{"formula": "GaAl4As4Sb", "sg": "R3m", "case": "-2.4% biaxial strain in the (0001) plane", "xc": "GFN1-xTB (tight binding)", "strain energy E_s [meV/atom]": 10.53, "average of the two in-plane principal stresses (tension taken as positive) [GPa]": -3.225}
{"formula": "β-BaCu2S2", "case": "-1% uniaxial strain along [100]", "xc": "RPBE", "strain energy E_s [meV/atom]": 0.705, "uniaxial stress (+ tensile, − compressive) [GPa]": -1.022}